Simulation summary

SrCaCu2O4 [P4/mmm], -1% biaxial strain in the (110) plane | AM05 | volume: 12.2 Å³/atom
Sn2SeTe [R-3m] | DFT (PBEsol) | volume: 28.6 Å³/atom
BC₂N [P222₁], uniaxial strain ε = -1% along [001] | DFT-LDA | energy relative to the unstrained cell: 1.770 meV/atom | uniaxial stress, positive in tension: -8.738 GPa
Sr₂ZrRuO₆ [P4/mbm] | MS2 (remark: doubtful: it includes the strain energy of another functional's geometry) | formation energy: -2.70 eV/atom
Cu [Im-3m] | r2SCAN meta-GGA | density of states within about 0.2 eV of the Fermi level: 0.295 states/eV per atom | mean Fermi velocity: 11.28 10⁵ m/s | energy relative to the fcc structure: 31.23 meV/atom
MgZnSi2O6 [R3], +0.5% biaxial strain in the (10-10) plane | DFT (PBEsol) | volume: 9.0 Å³/atom
CuSn₄ [Ccce] | r2SCAN+D3(BJ) | density of states within about 0.2 eV of the Fermi level: 0.382 states/eV per atom
CuGaSSe [Cc] | DFT (PBEsol) | electron effective mass: 0.08 m_e